Computed values

r2SCAN run on orthorhombic Al2GaNP2 in Imm2, orthorhombic, at 4.5 GPa (remark: without LO-TO splitting) finished: highest optical phonon frequency at Γ = 738 cm-1